formula  symmetry  theory  result
hexagonal CaOs6Re2Ru45Ta2  P-6m2  DFT (r2SCAN)  bulk modulus B 320 GPa
tetragonal GeHfO6Sr2  I4_1/amd  DFT (PBEsol)  theoretical Eg 2.66 eV